First-principles data

| compound | space group | theory | middle principal plasma frequency normalised by the highest | solar absorptance α_s (flat surface) [%] | light transmittance τ_v of a layer of thickness 10 nm under daylight illumination [%] | Q_LSP (−ε′/ε″) at 633 nm | R at 633 nm [%] | ΔR between polarizations at 633 nm [points] |
|---|---|---|---|---|---|---|---|---|
| La3Ir3O11 | Pn-3 | DFT-r2SCAN | 1 | 78 | 84 | 0.00 | 12 | 0 |